[HSE06 at r2SCAN's lattice] 4H-SiC (P63mc), Al on Si's site next to interstitial C, 4H polytype, charge 0, Cs symmetry: carbon–carbon bond distance in the defect centre = 1.281 Å